Simulation summary

formula & symmetry & case & theory & remark & result \\
\hline
hexagonal LiBaAs & P6̄m2, no. 187 & +2.4% biaxial (0001) strain at constant perpendicular cell length & RPBE & - & E_strained − E_unstrained 9.283 meV atom⁻¹; ⟨σ∥⟩ (tension positive) 1.938 GPa \\
orthorhombic AlBN₂ & Pmm2, no. 25 & at 3 GPa & r2SCAN+rVV10 & doubtful & directionally averaged hole effective mass (harmonic mean) 1.256 m₀ \\
tetragonal ordered Cs₀.₅Rb₀.₅SnCl₃ & P4/mmm, no. 123 & - & PBEsol & - & heat of formation -1.5 eV per atom \\
cubic Ni₃Si (trinickel silicide) & Pm3̄m, no. 221 & biaxial ε∥ = -1%, (001) plane & PBEsol & - & average volume per atom 10 Å3/atom \\
tetragonal ordered AlP₀.₇₅As₀.₂₅ & I4̄2m, no. 121 & biaxial ε∥ = -1%, (001) plane & HSE06@PBE & - & computed smallest direct gap 2.244 eV \\
tetragonal ordered Sn₀.₁Si₀.₄Ge₀.₅ & I4̄, no. 82 & - & r2SCAN & doubtful & electron band mass 0.26 m₀ \\
orthorhombic SnWO₅ & Amm2, no. 38 & - & PBEsol & - & average volume per atom 14 Å3/atom \\
Ni6GeSi & P4/mmm & +2% uniaxial strain along [001], other dimensions held & PET-OMat-S (machine-learned potential) & - & E_strained − E_unstrained 3.962 meV atom⁻¹; uniaxial stress (+ tensile, − compressive) 5.596 GPa \\